Computed values

Q: What does Boltzmann equation in the hybrid HSE06 give for monoclinic LaCu2O4 (C2/m) (temperature: 300) (remark: without scattering by spins, k-mesh untested)?
A: The direction-averaged lattice thermal conductivity κ_lat at 300 K from the HSE06 phonon BTE is 8.44 W/m·K, the lowest principal lattice thermal conductivity κ_lat at T = 300 K with the HSE06 hybrid functional is 5.06 W/m·K and the lattice thermal conductivity anisotropy κ_max/κ_min at 300 K (HSE06) is 3.

Q: What does Boltzmann equation in the hybrid HSE06 give for orthorhombic VO (Pmmn) (temperature: 300) (remark: without scattering by spins)?
A: The direction-averaged lattice thermal conductivity κ_lat at 300 K from the HSE06 phonon BTE is 54.99 W/m·K, the lattice thermal conductivity along the least conductive direction at 300 K (BTE, HSE06) is 46.56 W/m·K and the ratio of maximum to minimum directional lattice thermal conductivity at 300 K from the Boltzmann transport equation with HSE06 is 1.40.

Q: What does Boltzmann equation in the hybrid HSE06 give for trigonal Mg3Ge2Te6 (P-31c) (temperature: 300)?
A: The direction-averaged lattice thermal conductivity κ_lat at 300 K from the HSE06 phonon BTE is 1.23 W/m·K, the lattice thermal conductivity along the least conductive direction at 300 K (BTE, HSE06) is 0.78 W/m·K, the ratio of maximum to minimum directional lattice thermal conductivity at 300 K from the Boltzmann transport equation with HSE06 is 1.86, the average phonon linewidth-to-frequency ratio at 300 K from the Boltzmann transport equation with HSE06 is 3.51 % and the κC/(κP + κC) at 300 K (phonon BTE, HSE06) is 13.69 %.

Task: estimate the Boltzmann equation in the hybrid HSE06 result for Co4Cr2O9 (P-3c1) (temperature: 300) (remark: without scattering by spins).
Answer: direction-averaged lattice thermal conductivity κ_lat at 300 K from the HSE06 phonon BTE 62.30 W/m·K, lowest principal lattice thermal conductivity κ_lat at T = 300 K with the HSE06 hybrid functional 61.6 W/m·K and ratio of maximum to minimum directional lattice thermal conductivity at 300 K from the Boltzmann transport equation with HSE06 1.03